Computed values

amorphous phosphosilicate with a 1:8 phosphorus-to-silicon atom ratio (represented by Si32P4O74), one N2 molecule, at the minimum-energy site of one simulation cell, centre 3.13 Å from the closest atom of the guest-free glass, closest contact N···O = 3.08 Å by r2SCAN+rVV10 (remark: not checked against measurements; the glass is a bond-switching model) -> solution energy (from the free gas, negative if bound) -0.27 eV, zero-point correction to the solution energy 0.03 eV
gaseous YCl3(C2H4), name: trichloro(ethylene)yttrium by CCSD(T)//ωB97X-D3(BJ) (remark: not checked against measurements; DFT may falsely share the charge between the ion's pieces) -> adiabatic ionization energy (the cation is in loosely held pieces) 10.22 eV
the reaction Rh(cod)(Cp)* → Rh(cyclo[CH2CH2CHCHCH2CHCHCH])(Cp)* + H* on Rh(111) precovered with 5.1 O per nm², 1.57 nm² cell, cod: 1,5-cyclooctadiene by rev-vdW-DF2 (remark: this method missed its lab check on clean surfaces' barriers; any barrier to entering the layer is left out) -> energy of the transition state relative to the gas-phase reactant -0.78 eV
TiN(111) with a full O layer on the sites of the next N layer and one third of the O terminated by H, versus amorphous HfO2 (6.7 OH/nm²), initial uptake of MoO2Cl2 after the inhibitor butanethiol (100 Pa; a full layer wherever it stays), precursor supplied at 10 Pa by transition-state theory on rev-vdW-DF2//r2SCAN+rVV10 (no better than guessing on published processes) (remark: this method missed its lab check on sticking probabilities; first steps on ideal surfaces, not a film's selectivity; one patch of a glass that a learned potential made; the limits are for a further step that takes 1 s or no time; this approach missed its lab check on selectivity; uptake on oxidised TiN is rough) -> lower limit of log10 of the uptake rate on oxidised TiN over that on HfO2 (250 °C) -1.7, upper limit of log10 of the uptake rate on oxidised TiN over that on HfO2 (250 °C) 4.9